Calculated properties

When the (001) facet of ScCr₂Te₄ in #12 (6.1 Å film) is calculated with PBEsol+SOC, the magnetic moment is 0.4 μB per atom.
We ran PBEsol on PtCo₂CuRu₄ in #99 and found that its magnetic moment is 0.3 μB per atom.